DFT results

With r²SCAN, we obtain for Ca2CdP2 (#36) a F_vib including zero-point energy at 50 K of 33 meV per atom, a F_vib including zero-point energy at 100 K of 30 meV per atom, a F_vib including zero-point energy at 200 K of 12 meV per atom, a F_vib including zero-point energy at 298 K of -16 meV per atom, a F_vib including zero-point energy at 600 K of -145 meV per atom and a F_vib including zero-point energy at 1000 K of -375 meV per atom.
Calculations on holes in WTe2 (R3m) with HSE06 + spin-orbit coupling yield a peak thermoelectric power factor per relaxation time at 300 K of 7.3 ×10¹⁰ W/(m K² s), a peak thermoelectric power factor per relaxation time at 600 K of 14 ×10¹⁰ W/(m K² s) and a peak thermoelectric power factor per relaxation time at 900 K of 23 ×10¹⁰ W/(m K² s).
With r²SCAN, we obtain for YOF (yttrium oxyfluoride) (#14) an electron-phonon contribution to the band gap temperature coefficient at 300 K (fixed lattice) of -1.02 meV/K, an electron-phonon zero-point renormalization of the band gap (fixed lattice) of -571 meV and a fixed-lattice el-ph ΔEg(300 K) including ZPR of -740 meV.
With r²SCAN, we obtain for Sr2In2O5 (#12) a ΔE_hull of 87 meV per atom, a crystal binding energy relative to isolated atoms of 4.83 eV atom⁻¹ and a volumetric mass density of 6.04 g cm⁻³.